Calculated properties

1. Na$_{3}$Ta$_{2}$BiO$_{9}$ (P$\bar{3}$m1, #164): HSE06 calculated VBM–CBM gap 3.63 eV